- Hf3S4Se2, isolated sheet, ε_biax = +1.5% in plane: WC hole effective mass (harmonic mean over directions) 0.216 m0
- NiK2Cl4 (No. 123): r²SCAN+rVV10 (remark: doubtful) hole effective mass (harmonic mean over directions) 5.022 m0
- GeSe, isolated sheet, uniaxially strained in-plane by -1.6%, normal to a shortest lattice vector: PBEsol hole effective mass (harmonic mean over directions) 0.273 m0
- RbAgO (I4/mmm), -1% biaxial strain in the (100) plane: r2SCAN (remark: doubtful) hole effective mass (harmonic mean over directions) 3.934 m0